Calculated properties

With r²SCAN, we obtain for orthorhombic Au₂NiZr in Pmmn, #59 a density of 13.72 g/cm³, a cohesive energy of 4.75 eV/atom and a states at Fermi level of 0.452 per eV per atom.
Calculations on AgAl2AsS2 in Cmc21 with HSE06 yield a complexity factor of the holes in HSE06 of 2.7, a hole mass in HSE06, in the lightest direction of 0.19 mₑ, a hole mass in HSE06, in the heaviest direction of 7.26 mₑ, a least vertical distance from the holes' band to the next, near its edge, in HSE06 of 0.32 eV, an assured complexity factor of the holes in HSE06 of 2.7 and an assured density-of-states mass of the holes in HSE06 of 0.93 mₑ.